First-principles data

Formula, Case, Method, Remark, Bond length C-N [Å], Shortest bond length C-C [Å], Longest bond length C-C [Å], Height above the adsorbate-free surface's top heavy atom [Å]
pristine (-111) facet of m-HfO2, "C atom (bonded to N and 2 C; one of 2 alike) of intact adsorbed benzotriazole, surface concentration Γ = 0.76 nm⁻²", r2SCAN+rVV10, "at best metastable, as a reacted form is lower", 1.37, 1.40, 1.41, 1.8